Formula & Symmetry & System & Functional & Remark & Result \\
\hline
La2Rh3Zn & P63/mmc & (10-10) surface, 4.8 Å film & r2SCAN meta-GGA & - & γ$_{surf}$ 1.28 J/m² \\
Sr$_2$BeP$_2$ & Cmc2$_1$, No. 36 & (100) face, 5.9 Å thin film & HSE06 hybrid DFT & - & calculated minimum direct energy gap 1.528 eV \\
MoNi$_2$ & - & (001)-cut slab, approximately 11 Å thick, with Co on the outermost Ni sites & DFT-LDA & - & work function 4.18 eV \\
SrMg$_2$AuGa & I4mm, No. 107 & Ag at the Mg position, sublattice concentration 1/10 & vdW-DF-C09 & doubtful: it includes the strain energy of another functional's geometry & energy of substitution 0.26 eV \\
Sc$_3$PdNi$_2$ & P4/mmm, No. 123 & (110) face, 9.0 Å thin film & DFT (PBEsol) & - & γ$_{surf}$ 1.40 J/m² \\
HfSSe & C2/c & sheet, 1 layer & HSE06+D3 & - & valence band maximum below the vacuum level 6.47 eV \\
Zn$_6$SeTe$_5$ & Cm, No. 8 & neutral Zn vacancy (site 3 of 6), 36-atom supercell, elemental reference states & DFT-LDA & doubtful: it includes the strain energy of another functional's geometry & energy of formation 2.42 eV \\
La$_2$PdIn$_2$ & C2/m, No. 12 & (010) face, 4.0 Å thin film & r2SCAN meta-GGA & - & mean NN distance 2.796 angstrom; height difference between the highest and lowest nuclei in the film 3.005 angstrom; closest atom–atom distance 2.705 angstrom \\
CsH$_6$AsC$_2$Se$_2$ & C2/c, No. 15 & Bi at the As position, sublattice concentration 1/4 & evGW0@r2SCAN & - & calculated widest band gap in the vicinity of the Fermi level 4.311 eV; calculated energy separation between the highest filled and lowest empty states 4.311 eV \\
Cr$_3$Co & Cmcm, No. 63 & (001) face, 8.0 Å thin film & PET-OMat-S (machine-learned potential) & - & γ$_{surf}$ 2.73 J/m² \\
ScTiPd$_6$ & P4/mmm, No. 123 & Au at the Pd position (next to 8 Pd and 4 Ti), sublattice concentration 1/24 & DFT (PBEsol) & doubtful & average DOS within approximately ±0.4 eV of the Fermi level 0.476 states/eV per atom \\
HfTaSe2Te2 & C2/m & sheet, 1 layer & optB88-vdW & doubtful: it includes the strain energy of another functional's geometry & ΔE$_f$ -0.72 eV atom⁻¹ \\